Relaxed structures from a DFT study of Ti on Hf's site next to interstitial H in HfO2 (Pca21)

They can include metastable forms, forms that only their symmetry keeps from distorting, and reference structures, such as a clean host or a free molecule. Many lattices were held, and may come from another functional. Learned potentials proposed many of the starting structures, and made any amorphous part.

A supercell with the defect (1 H, 31 Hf, 64 O and 1 Ti atoms, charge +1), relaxed in r2SCAN:
97
Lattice="10.4922 0 0 0 5.0301 10.1176 5.2461 -10.0602 0" pbc="T T T"
Hf 5.449 -8.867 0.006
Hf 10.607 -8.932 0.011
Hf 8.061 -6.193 0.005
Hf 13.326 -6.067 0.041
Hf 10.657 -3.842 0.001
Hf 2.778 -1.183 0.013
O 6.64 -0.188 1.248
O 9.257 0.22 1.224
O 6.659 -5.218 1.254
O 11.893 -5.193 1.282
O 4.032 -4.808 1.266
O 9.28 -4.832 1.266
O 1.399 -0.181 1.266
O 4.017 0.187 1.276
O 5.952 -7.895 1.826
O 11.186 -7.898 1.808
O 8.571 -7.196 1.815
O 13.806 -7.171 1.827
O 5.949 -2.868 1.823
O 11.186 -2.847 1.812
O 3.313 -2.155 1.834
O 8.561 -2.149 1.808
Hf 5.082 -6.199 2.532
Hf 10.321 -6.208 2.538
Hf 7.707 -3.855 2.533
Hf 5.075 -1.182 2.542
Hf 10.307 -1.155 2.516
Hf 2.453 1.174 2.547
Hf 7.683 1.183 2.535
Hf 12.931 -3.837 2.558
O 6.473 -5.229 3.789
O 11.704 -5.229 3.81
O 3.847 -4.839 3.787
O 9.092 -4.836 3.803
O 1.222 -0.205 3.799
O 6.464 -0.199 3.791
O 3.838 0.186 3.808
O 9.09 0.196 3.78
O 9.789 -7.209 4.345
O 15.044 -7.196 4.346
O 9.801 -2.163 4.348
O 7.168 -2.87 4.354
O 12.407 -2.875 4.362
O 4.536 -2.171 4.36
O 1.924 2.153 4.364
O 7.159 2.151 4.353
Hf 13.293 -6.213 5.044
Hf 8.049 -6.21 5.063
Hf 5.42 -3.866 5.053
Hf 10.658 -3.86 5.072
Hf 2.784 -1.181 5.059
Hf 8.048 -1.174 5.054
Hf 5.41 1.153 5.07
Hf 10.66 1.166 5.06
O 6.642 -5.233 6.32
O 11.942 -5.199 6.325
O 9.289 -4.855 6.336
O 14.491 -4.829 6.313
O 6.652 -0.208 6.322
O 11.895 -0.215 6.334
O 4.021 0.114 6.34
O 9.275 0.181 6.318
O 5.945 -2.875 6.883
O 11.256 -2.915 6.937
O 3.287 -2.304 6.917
O 8.604 -2.188 6.871
O 0.692 2.16 6.891
O 5.945 2.161 6.876
O 3.334 2.848 6.879
O 8.571 2.859 6.866
Ti 12.951 -3.903 7.424
Hf 10.336 -6.203 7.608
Hf 15.548 -6.193 7.578
Hf 7.695 -3.869 7.583
Hf 5.085 -1.2 7.617
Hf 10.338 -1.189 7.587
Hf 2.447 1.173 7.582
Hf 7.705 1.158 7.571
O 11.713 -5.171 8.827
O 14.241 -4.74 8.798
O 6.482 -0.203 8.843
O 9.115 0.195 8.846
O 6.439 -5.215 8.852
O 9.064 -4.845 8.863
O 11.744 -0.225 8.871
O 3.873 0.238 8.852
O 7.187 -2.856 9.4
O 9.848 -2.169 9.413
O 1.924 2.152 9.407
O 7.174 2.168 9.387
O 4.56 2.893 9.431
O 9.789 2.912 9.405
O 12.505 -2.892 9.461
O 4.544 -2.128 9.456
H 13.263 -3.479 9.651
Hf 5.445 1.186 10.112
Hf 8.024 3.869 10.093

A supercell with the defect (1 H, 31 Hf, 64 O and 1 Ti atoms, charge +1), relaxed in HSE06:
97
Lattice="10.4922 0 0 0 5.0301 10.1176 5.2461 -10.0602 0" pbc="T T T"
Hf 5.45 -8.86 0.017
Hf 10.606 -8.931 0.02
Hf 8.063 -6.196 0.013
Hf 5.446 -3.842 0.002
Hf 10.657 -3.839 0.009
Hf 2.776 -1.188 0.023
Hf 13.326 -6.07 0.051
O 9.272 0.208 1.224
O 6.674 -5.206 1.257
O 11.907 -5.179 1.286
O 4.045 -4.823 1.268
O 9.294 -4.844 1.271
O 1.413 -0.169 1.271
O 6.654 -0.175 1.251
O 4.031 0.175 1.281
O 5.963 -7.883 1.816
O 11.195 -7.886 1.796
O 8.581 -7.208 1.803
O 13.815 -7.182 1.815
O 5.957 -2.857 1.811
O 11.194 -2.834 1.798
O 3.322 -2.167 1.823
O 8.57 -2.16 1.795
Hf 5.082 -6.202 2.541
Hf 10.321 -6.213 2.547
Hf 7.707 -3.85 2.541
Hf 10.306 -1.159 2.523
Hf 7.682 1.189 2.542
Hf 12.93 -3.833 2.568
Hf 5.075 -1.187 2.551
Hf 2.454 1.178 2.556
O 6.459 -5.216 3.793
O 11.691 -5.218 3.816
O 3.834 -4.849 3.789
O 9.078 -4.848 3.808
O 1.209 -0.194 3.804
O 6.45 -0.187 3.794
O 3.825 0.174 3.813
O 9.076 0.185 3.782
O 12.395 -7.897 4.339
O 9.778 -7.222 4.332
O 15.035 -7.207 4.334
O 7.158 -2.856 4.34
O 4.525 -2.183 4.349
O 9.791 -2.175 4.335
O 7.159 -7.895 4.353
O 12.395 -2.863 4.35
Hf 13.294 -6.217 5.05
Hf 8.049 -6.214 5.072
Hf 5.42 -3.862 5.062
Hf 10.658 -3.855 5.082
Hf 2.783 -1.185 5.067
Hf 8.048 -1.177 5.062
Hf 5.41 1.156 5.078
Hf 10.659 1.17 5.068
O 6.658 -5.221 6.325
O 11.965 -5.179 6.328
O 9.304 -4.87 6.341
O 14.507 -4.843 6.315
O 6.667 -0.193 6.325
O 11.907 -0.204 6.34
O 4.034 0.098 6.344
O 9.289 0.169 6.322
O 5.955 -2.861 6.871
O 11.264 -2.906 6.927
O 3.29 -2.326 6.904
O 8.614 -2.201 6.858
O 0.701 2.171 6.879
O 5.955 2.174 6.863
O 3.343 2.833 6.866
O 8.581 2.847 6.852
Ti 12.954 -3.902 7.426
Hf 10.334 -6.21 7.621
Hf 15.549 -6.197 7.585
Hf 7.696 -3.864 7.593
Hf 5.089 -1.203 7.627
Hf 10.34 -1.194 7.594
Hf 2.446 1.176 7.591
Hf 7.706 1.163 7.579
O 11.695 -5.163 8.83
O 14.218 -4.751 8.794
O 6.471 -0.192 8.846
O 6.423 -5.202 8.856
O 9.049 -4.856 8.87
O 11.733 -0.216 8.878
O 3.861 0.227 8.857
O 9.104 0.185 8.851
O 7.18 -2.844 9.389
O 9.84 -2.181 9.4
O 4.539 -2.138 9.445
O 1.912 2.164 9.395
O 7.162 2.181 9.375
O 4.548 2.879 9.42
O 9.779 2.901 9.393
O 12.505 -2.887 9.45
H 13.256 -3.473 9.647
Hf 8.023 3.868 10.098

A supercell with the defect (1 H, 31 Hf, 64 O and 1 Ti atoms, charge +1), relaxed in PBEsol:
97
Lattice="10.4922 0 0 0 5.0301 10.1176 5.2461 -10.0602 0" pbc="T T T"
Hf 5.45 -8.867 0.006
Hf 10.612 -8.932 0.007
Hf 8.062 -6.193 0.003
Hf 13.325 -6.07 0.039
Hf 2.78 -1.181 0.01
O 9.258 0.22 1.232
O 6.658 -5.22 1.259
O 11.891 -5.194 1.285
O 4.03 -4.807 1.272
O 9.279 -4.831 1.271
O 1.399 -0.182 1.271
O 6.64 -0.19 1.253
O 4.019 0.19 1.279
O 5.953 -7.896 1.825
O 11.188 -7.898 1.803
O 8.572 -7.194 1.813
O 13.807 -7.17 1.825
O 5.949 -2.869 1.821
O 11.187 -2.848 1.809
O 3.314 -2.153 1.832
O 8.561 -2.148 1.807
Hf 5.08 -6.197 2.53
Hf 10.32 -6.207 2.535
Hf 7.705 -3.855 2.532
Hf 5.075 -1.181 2.539
Hf 10.306 -1.155 2.515
Hf 2.452 1.174 2.545
Hf 7.683 1.183 2.532
Hf 12.93 -3.838 2.556
O 6.474 -5.23 3.795
O 11.705 -5.23 3.814
O 3.848 -4.837 3.794
O 9.093 -4.835 3.807
O 1.224 -0.207 3.804
O 6.466 -0.2 3.796
O 3.84 0.187 3.811
O 9.091 0.198 3.786
O 9.788 -7.207 4.342
O 15.044 -7.194 4.345
O 9.8 -2.162 4.346
O 7.166 -2.872 4.353
O 12.406 -2.877 4.361
O 4.535 -2.169 4.358
O 7.158 2.15 4.35
O 1.923 2.151 4.363
Hf 13.293 -6.212 5.043
Hf 8.049 -6.209 5.061
Hf 5.419 -3.867 5.053
Hf 10.658 -3.861 5.069
Hf 2.785 -1.18 5.057
Hf 8.048 -1.173 5.052
Hf 5.411 1.152 5.068
Hf 10.66 1.165 5.058
O 6.638 -5.236 6.325
O 11.937 -5.2 6.328
O 9.285 -4.853 6.341
O 14.486 -4.826 6.322
O 6.649 -0.21 6.328
O 11.892 -0.216 6.339
O 4.018 0.118 6.345
O 9.273 0.183 6.324
O 5.944 -2.877 6.882
O 11.257 -2.916 6.935
O 3.288 -2.302 6.913
O 8.604 -2.187 6.869
O 0.691 2.16 6.889
O 5.945 2.159 6.873
O 3.334 2.85 6.877
O 8.57 2.862 6.866
Ti 12.942 -3.898 7.419
Hf 10.335 -6.202 7.606
Hf 15.546 -6.193 7.576
Hf 7.693 -3.87 7.582
Hf 5.082 -1.199 7.615
Hf 10.335 -1.187 7.585
Hf 2.444 1.172 7.58
Hf 7.702 1.157 7.57
O 11.718 -5.174 8.829
O 14.24 -4.728 8.811
O 6.483 -0.204 8.848
O 6.441 -5.217 8.857
O 9.066 -4.843 8.867
O 11.743 -0.225 8.876
O 3.873 0.239 8.857
O 9.115 0.197 8.851
O 7.188 -2.858 9.399
O 9.848 -2.167 9.411
O 1.924 2.151 9.405
O 7.174 2.166 9.386
O 4.56 2.894 9.429
O 9.789 2.915 9.404
O 12.511 -2.898 9.453
O 4.545 -2.126 9.455
H 13.288 -3.503 9.616
Hf 5.446 1.184 10.11
Hf 10.659 1.188 10.116
Hf 8.025 3.87 10.092

A supercell with the defect (1 H, 31 Hf, 64 O and 1 Ti atoms, charge +1), relaxed in RPBE:
97
Lattice="10.4922 0 0 0 5.0301 10.1176 5.2461 -10.0602 0" pbc="T T T"
Hf 13.326 -6.062 0.029
Hf 2.78 -1.179 -0.001
O 6.642 -5.235 1.248
O 6.624 -0.204 1.241
O 9.239 0.238 1.22
O 11.874 -5.21 1.273
O 4.015 -4.787 1.262
O 9.262 -4.816 1.258
O 1.381 -0.198 1.257
O 4.001 0.206 1.266
O 5.934 -7.916 1.843
O 11.171 -7.917 1.825
O 8.553 -7.175 1.835
O 13.789 -7.151 1.846
O 5.934 -2.887 1.842
O 11.169 -2.868 1.831
O 8.544 -2.129 1.827
O 3.297 -2.134 1.853
Hf 5.081 -6.196 2.521
Hf 10.32 -6.205 2.525
Hf 7.706 -3.858 2.523
Hf 12.93 -3.84 2.546
Hf 5.075 -1.177 2.529
Hf 10.306 -1.153 2.505
Hf 2.45 1.171 2.535
Hf 7.683 1.181 2.526
O 6.491 -5.246 3.782
O 11.721 -5.245 3.801
O 3.864 -4.823 3.782
O 9.109 -4.821 3.795
O 1.238 -0.221 3.791
O 6.482 -0.215 3.784
O 3.855 0.202 3.799
O 9.106 0.213 3.775
O 9.807 -7.189 4.364
O 15.062 -7.176 4.366
O 7.185 -2.891 4.375
O 12.424 -2.895 4.38
O 4.555 -2.151 4.379
O 9.818 -2.144 4.367
O 1.941 2.132 4.385
O 7.176 2.13 4.374
Hf 13.292 -6.21 5.034
Hf 5.419 -3.87 5.043
Hf 2.785 -1.179 5.047
Hf 8.048 -1.172 5.044
Hf 8.049 -6.207 5.051
Hf 10.66 -3.864 5.061
Hf 5.41 1.149 5.06
Hf 10.66 1.162 5.05
O 6.621 -5.252 6.312
O 11.918 -5.22 6.319
O 9.27 -4.837 6.328
O 14.467 -4.809 6.309
O 6.632 -0.228 6.317
O 11.878 -0.231 6.326
O 4.002 0.133 6.334
O 9.258 0.196 6.312
O 5.927 -2.897 6.902
O 3.274 -2.284 6.938
O 8.587 -2.17 6.89
O 0.674 2.142 6.91
O 5.927 2.139 6.896
O 3.319 2.872 6.899
O 8.552 2.878 6.887
O 11.243 -2.934 6.955
Ti 12.945 -3.902 7.418
Hf 10.339 -6.198 7.594
Hf 15.544 -6.189 7.568
Hf 7.693 -3.874 7.571
Hf 5.08 -1.198 7.604
Hf 10.336 -1.187 7.577
Hf 2.445 1.171 7.569
Hf 7.702 1.153 7.561
O 6.459 -5.234 8.844
O 11.739 -5.178 8.815
O 14.264 -4.72 8.796
O 6.497 -0.22 8.838
O 9.129 0.21 8.839
O 3.889 0.254 8.843
O 9.082 -4.829 8.852
O 11.757 -0.237 8.86
O 7.203 -2.877 9.418
O 9.863 -2.149 9.432
O 1.944 2.131 9.427
O 7.194 2.149 9.405
O 9.808 2.932 9.425
O 12.516 -2.901 9.473
O 4.558 -2.11 9.475
O 4.583 2.917 9.451
H 13.281 -3.493 9.651
Hf 10.61 -3.903 10.115
Hf 5.448 -3.843 10.109
Hf 8.061 -1.161 10.111
Hf 5.447 1.184 10.102
Hf 10.658 1.186 10.106
Hf 8.026 3.872 10.083
